Q: What does r2SCAN + one-dimensional multiphonon theory with HSE06 coupling give for Pd on Hf's site in monoclinic HfO2 [P21/c] (net spin 1 μB at charge -1 and 0 μB at charge -2, in a metastable form at charge -1) (remark: a lower electronic state was found; the carrier changes its orbital on the way; the host also self-traps holes; from an extrapolated curve; other routes probably dominate; near or past the s-wave limit, so it only shows fast capture; depends on where the coupling is taken; such values missed their lab check badly, and real capture can be far faster)?
A: The σp(T = 300 K) for direct multiphonon capture of a hole at a defect of charge -2 is 1.9e-13 cm².